## PbS2 [Pa-3]
HSE06 + SOC results
intrinsic carrier concentration ni at T = 600 K: 2.9e+15 per cm³
intrinsic carrier concentration ni at T = 900 K: 2e+17 per cm³

## NH4CsF2 [Pnma, orthorhombic], electron carriers
r²SCAN + SOC results
thermopower S with 1e+18 carriers/cm³ at 300 K: -408 uV/K
thermopower S with 1e+19 carriers/cm³ at 300 K: -217 uV/K
thermopower S with 1e+20 carriers/cm³ at 300 K: -72 uV/K